{"compound": "orthorhombic Hf1 O8 Si1 Sn2", "space_group": "Cmm2", "method": "PET-OMAD-S (machine-learned potential)", "volume [Å^3/atom]": 11.1}
{"compound": "tetragonal Ag1 Au1 Hf8 Rh2", "space_group": "I4/mmm", "system": "biaxial ε_∥ = -1%, (110) plane", "method": "hybrid DFT (HSE06)", "calculated energy gap [eV]": 0.00}
{"compound": "monoclinic Li2 S3 Si1", "space_group": "Cc", "method": "DFT (PBEsol)", "relative permittivity ε_r (electronic contribution, averaged over directions)": 4.470, "directionally averaged long-wavelength refractive index": 2.114}
{"compound": "La2CuSi", "space_group": "Pmmm", "method": "r2SCAN+SOC", "ΔE_f [eV per atom]": -0.35}